First-principles data

## orthorhombic Ag3Cu3Sn2 (Pmm2), under biaxial strain of -2% in the (001) plane
GGA-PBEsol results
first-shell Ag bond distance (max.): 3.097 angstrom
strain component in the direction normal to (001): 3.161 %

## orthorhombic Ag5CuGaSn (Pmm2), pressure: 7.5 GPa
GGA-PBE results
first-shell Ag bond distance (max.): 3.055 angstrom
volumetric strain: -6.939 %